Calculated properties

| formula | system | method | remark | result |
|---|---|---|---|---|
| bare Mo(110) | surface Mo atom (bonded to 10 Mo, and to Si of the adsorbate; level with the adsorbate-free surface's top heavy atom) beside intact adsorbed SiCl2, coverage 0.89 per nm² | PBEsol ΔSCF on r²SCAN+rVV10 geometries | its lab check passed, but had no case like this; at best metastable, as a reacted form is lower | Mo 3d5/2 core-level binding energy (CLBE, Fermi-level reference, aligned to one measured peak) 227.61 eV; Mo 3d5/2 binding energy shift relative to the substrate peak -0.29 eV |
| (010) β-Ga2O3 hydroxylated to 5.8 bridging and 5.8 terminal OH/nm² | Mo atom (bonded to 6 F, and to O of the surface) of intact adsorbed MoF6, adsorbed at an areal density of 0.73/nm² | PBEsol ΔSCF on r²SCAN+rVV10 geometries | its lab check passed, but had no case like this; its calibration, in a metal, may not carry over; at best metastable, as a reacted form is lower; a bond of the surface opens; less sure, as electrons probably drifted into a level that the hole pulls down; functionals disagree widely; less sure for a transition metal in a compound | Mo 3d5/2 core-level binding energy (CLBE, from the surface's pre-adsorption vacuum level, aligned to one measured peak) 238.93 eV |
| clean C54 TiSi2(001) surface | Mo atom (bonded to 6 C) of intact adsorbed Mo(CO)6, adsorbed at an areal density of 0.64/nm² | r²SCAN ΔSCF on r²SCAN+rVV10 geometries | its lab check passed, but had no case like this; the thin slab distorts; the surface is metastable, as it has a lower form; its calibration, in a metal, may not carry over; at best metastable, as a reacted form is lower; less sure for a transition metal in a compound | Mo 3d5/2 core-level binding energy (CLBE, Fermi-level reference, aligned to one measured peak) 227.98 eV |